Simulation summary

orthorhombic Sr2ZnP2 (Cmc21, #36) was studied in r2SCAN+rVV10, where its F_vib(50 K) equals 31 meV per atom, its F_vib(100 K) equals 26 meV per atom, its F_vib(200 K) equals 7 meV per atom, its F_vib(298 K) equals -23 meV per atom, its F_vib(600 K) equals -159 meV per atom and its F_vib(1000 K) equals -399 meV per atom.
Within r2SCAN+rVV10, CdSn2F6·6H2O (P-1) is found to have a F_vib(50 K) of 168 meV per atom, a F_vib(100 K) of 166 meV per atom, a F_vib(200 K) of 155 meV per atom, a F_vib(298 K) of 138 meV per atom, a F_vib(600 K) of 59 meV per atom and a F_vib(1000 K) of -90 meV per atom.
Within DFT-r2SCAN, tetragonal La2Fe2O3S2 (I4/mmm, #139) is found to have a F_vib(50 K) of 43 meV per atom, a F_vib(100 K) of 40 meV per atom, a F_vib(200 K) of 26 meV per atom, a F_vib(298 K) of 2 meV per atom, a F_vib(600 K) of -113 meV per atom and a F_vib(1000 K) of -324 meV per atom.
monoclinic Al2CrO5 (C2/c, #15) was studied in r2SCAN+U, where its F_vib(50 K) equals 87 meV per atom, its F_vib(100 K) equals 87 meV per atom, its F_vib(200 K) equals 83 meV per atom, its F_vib(298 K) equals 74 meV per atom, its F_vib(600 K) equals 14 meV per atom and its F_vib(1000 K) equals -119 meV per atom.
Within DFT-r2SCAN, BaCeN2 (P63/mmc) is found to have a F_vib(50 K) of 38 meV per atom, a F_vib(100 K) of 34 meV per atom, a F_vib(200 K) of 17 meV per atom, a F_vib(298 K) of -10 meV per atom, a F_vib(600 K) of -135 meV per atom and a F_vib(1000 K) of -359 meV per atom.
tetragonal PtVO4 (I41md, #109) was studied in DFT-r2SCAN, where its F_vib(50 K) equals 77 meV per atom, its F_vib(100 K) equals 76 meV per atom, its F_vib(200 K) equals 70 meV per atom, its F_vib(298 K) equals 57 meV per atom, its F_vib(600 K) equals -15 meV per atom and its F_vib(1000 K) equals -166 meV per atom.
Within DFT-r2SCAN, orthorhombic La2YAgS5 (Cmc21, #36) is found to have a F_vib(50 K) of 31 meV per atom, a F_vib(100 K) of 27 meV per atom, a F_vib(200 K) of 6 meV per atom, a F_vib(298 K) of -25 meV per atom, a F_vib(600 K) of -162 meV per atom and a F_vib(1000 K) of -403 meV per atom.
Within r2SCAN+rVV10, monoclinic Ba3B2Se6 (C2/m, #12) is found to have a F_vib(50 K) of 35 meV per atom, a F_vib(100 K) of 28 meV per atom, a F_vib(200 K) of 2 meV per atom, a F_vib(298 K) of -34 meV per atom, a F_vib(600 K) of -185 meV per atom and a F_vib(1000 K) of -444 meV per atom.
rhombohedral Ir3S8 (R-3, #148) was studied in DFT-r2SCAN, where its F_vib(50 K) equals 51 meV per atom, its F_vib(100 K) equals 49 meV per atom, its F_vib(200 K) equals 39 meV per atom, its F_vib(298 K) equals 19 meV per atom, its F_vib(600 K) equals -79 meV per atom and its F_vib(1000 K) equals -268 meV per atom.
orthorhombic pentacopper silicide (Cmmm, #65) was studied in DFT-r2SCAN, where its F_vib(50 K) equals 33 meV per atom, its F_vib(100 K) equals 30 meV per atom, its F_vib(200 K) equals 14 meV per atom, its F_vib(298 K) equals -14 meV per atom, its F_vib(600 K) equals -140 meV per atom and its F_vib(1000 K) equals -367 meV per atom.
Within DFT-r2SCAN, triclinic Sm2Zn(SO4)2(TeO3)2 (P-1, #2) is found to have a F_vib(50 K) of 78 meV per atom, a F_vib(100 K) of 76 meV per atom, a F_vib(200 K) of 65 meV per atom, a F_vib(298 K) of 47 meV per atom, a F_vib(600 K) of -42 meV per atom and a F_vib(1000 K) of -212 meV per atom.
Within r2SCAN+U, CrF2 (P21/c) is found to have a F_vib(50 K) of 49 meV per atom, a F_vib(100 K) of 47 meV per atom, a F_vib(200 K) of 34 meV per atom, a F_vib(298 K) of 12 meV per atom, a F_vib(600 K) of -94 meV per atom and a F_vib(1000 K) of -293 meV per atom.
Within DFT-r2SCAN, monoclinic ordered Hg0.5Cd0.5O (C2/m, #12) is found to have a F_vib(50 K) of 46 meV per atom, a F_vib(100 K) of 41 meV per atom, a F_vib(200 K) of 23 meV per atom, a F_vib(298 K) of -5 meV per atom, a F_vib(600 K) of -129 meV per atom and a F_vib(1000 K) of -351 meV per atom.
skutterudite CeRu4As12 was studied in DFT-r2SCAN, where its F_vib(50 K) equals 35 meV per atom, its F_vib(100 K) equals 32 meV per atom, its F_vib(200 K) equals 16 meV per atom, its F_vib(298 K) equals -10 meV per atom, its F_vib(600 K) equals -133 meV per atom and its F_vib(1000 K) equals -355 meV per atom.
Within r2SCAN+U, rhombohedral YBiNi2O6 (R3, #146) is found to have a F_vib(50 K) of 61 meV per atom, a F_vib(100 K) of 59 meV per atom, a F_vib(200 K) of 50 meV per atom, a F_vib(298 K) of 34 meV per atom, a F_vib(600 K) of -55 meV per atom and a F_vib(1000 K) of -229 meV per atom.
trigonal PbBi4Te7 (P-3m1, #164) was studied in r2SCAN+rVV10, where its F_vib(50 K) equals 13 meV per atom, its F_vib(100 K) equals 3 meV per atom, its F_vib(200 K) equals -32 meV per atom, its F_vib(298 K) equals -79 meV per atom, its F_vib(600 K) equals -268 meV per atom and its F_vib(1000 K) equals -579 meV per atom.
Within DFT-r2SCAN, trigonal CaAl2Si2 (P-3m1, #164) is found to have a F_vib(50 K) of 46 meV per atom, a F_vib(100 K) of 44 meV per atom, a F_vib(200 K) of 33 meV per atom, a F_vib(298 K) of 12 meV per atom, a F_vib(600 K) of -92 meV per atom and a F_vib(1000 K) of -288 meV per atom.
Within r2SCAN+U, rhombohedral FeIn2AlO6 (R3, #146) is found to have a F_vib(50 K) of 69 meV per atom, a F_vib(100 K) of 68 meV per atom, a F_vib(200 K) of 60 meV per atom, a F_vib(298 K) of 46 meV per atom, a F_vib(600 K) of -34 meV per atom and a F_vib(1000 K) of -195 meV per atom.
Within DFT-r2SCAN, trigonal BaIrSbO6 (P312, #149) is found to have a F_vib(50 K) of 65 meV per atom, a F_vib(100 K) of 62 meV per atom, a F_vib(200 K) of 51 meV per atom, a F_vib(298 K) of 32 meV per atom, a F_vib(600 K) of -61 meV per atom and a F_vib(1000 K) of -240 meV per atom.
monoclinic ruthenium monosilicide (C2/m, #12) was studied in DFT-r2SCAN, where its F_vib(50 K) equals 45 meV per atom, its F_vib(100 K) equals 44 meV per atom, its F_vib(200 K) equals 33 meV per atom, its F_vib(298 K) equals 12 meV per atom, its F_vib(600 K) equals -92 meV per atom and its F_vib(1000 K) equals -288 meV per atom.
Ta3W (P4/mmm) was studied in DFT-r2SCAN, where its F_vib(50 K) equals 24 meV per atom, its F_vib(100 K) equals 19 meV per atom, its F_vib(200 K) equals -3 meV per atom, its F_vib(298 K) equals -37 meV per atom, its F_vib(600 K) equals -186 meV per atom and its F_vib(1000 K) equals -442 meV per atom.
tetragonal In2SnTe (I-42d, #122) was studied in r2SCAN+rVV10, where its F_vib(50 K) equals 18 meV per atom, its F_vib(100 K) equals 10 meV per atom, its F_vib(200 K) equals -21 meV per atom, its F_vib(298 K) equals -64 meV per atom, its F_vib(600 K) equals -239 meV per atom and its F_vib(1000 K) equals -531 meV per atom.
monoclinic AgScV2O7 (C2, #5) was studied in DFT-r2SCAN, where its F_vib(50 K) equals 68 meV per atom, its F_vib(100 K) equals 66 meV per atom, its F_vib(200 K) equals 54 meV per atom, its F_vib(298 K) equals 34 meV per atom, its F_vib(600 K) equals -62 meV per atom and its F_vib(1000 K) equals -243 meV per atom.
MgGaON (Pca21) was studied in DFT-r2SCAN, where its F_vib(50 K) equals 76 meV per atom, its F_vib(100 K) equals 75 meV per atom, its F_vib(200 K) equals 68 meV per atom, its F_vib(298 K) equals 56 meV per atom, its F_vib(600 K) equals -18 meV per atom and its F_vib(1000 K) equals -169 meV per atom.
Within DFT-r2SCAN, orthorhombic caesium perchlorate is found to have a F_vib(50 K) of 78 meV per atom, a F_vib(100 K) of 73 meV per atom, a F_vib(200 K) of 53 meV per atom, a F_vib(298 K) of 26 meV per atom, a F_vib(600 K) of -89 meV per atom and a F_vib(1000 K) of -293 meV per atom.
Within DFT-r2SCAN, trigonal MgInGaF6 (P312, #149) is found to have a F_vib(50 K) of 49 meV per atom, a F_vib(100 K) of 46 meV per atom, a F_vib(200 K) of 31 meV per atom, a F_vib(298 K) of 7 meV per atom, a F_vib(600 K) of -105 meV per atom and a F_vib(1000 K) of -311 meV per atom.
triclinic ordered Hf0.25Zr0.75O2 (P1, #1) was studied in DFT-r2SCAN, where its F_vib(50 K) equals 69 meV per atom, its F_vib(100 K) equals 68 meV per atom, its F_vib(200 K) equals 61 meV per atom, its F_vib(298 K) equals 46 meV per atom, its F_vib(600 K) equals -34 meV per atom and its F_vib(1000 K) equals -195 meV per atom.
monoclinic Ag2CdSiSe2S2 (C2, #5) was studied in DFT-r2SCAN, where its F_vib(50 K) equals 31 meV per atom, its F_vib(100 K) equals 24 meV per atom, its F_vib(200 K) equals 0.0 meV per atom, its F_vib(298 K) equals -35 meV per atom, its F_vib(600 K) equals -185 meV per atom and its F_vib(1000 K) equals -442 meV per atom.
Cs2HfF6 (P-3m1) was studied in DFT-r2SCAN, where its F_vib(50 K) equals 37 meV per atom, its F_vib(100 K) equals 31 meV per atom, its F_vib(200 K) equals 8 meV per atom, its F_vib(298 K) equals -24 meV per atom, its F_vib(600 K) equals -165 meV per atom and its F_vib(1000 K) equals -409 meV per atom.
Within DFT-r2SCAN, TaFeSi (Pnma) is found to have a F_vib(50 K) of 45 meV per atom, a F_vib(100 K) of 43 meV per atom, a F_vib(200 K) of 30 meV per atom, a F_vib(298 K) of 7 meV per atom, a F_vib(600 K) of -103 meV per atom and a F_vib(1000 K) of -306 meV per atom.
Within DFT-r2SCAN, tetragonal La2Cu2O2TeS (P4mm, #99) is found to have a F_vib(50 K) of 34 meV per atom, a F_vib(100 K) of 29 meV per atom, a F_vib(200 K) of 9 meV per atom, a F_vib(298 K) of -22 meV per atom, a F_vib(600 K) of -159 meV per atom and a F_vib(1000 K) of -399 meV per atom.
Within r2SCAN+U, monoclinic Sr2MnHfO6 (C2/m, #12) is found to have a F_vib(50 K) of 60 meV per atom, a F_vib(100 K) of 59 meV per atom, a F_vib(200 K) of 48 meV per atom, a F_vib(298 K) of 29 meV per atom, a F_vib(600 K) of -65 meV per atom and a F_vib(1000 K) of -246 meV per atom.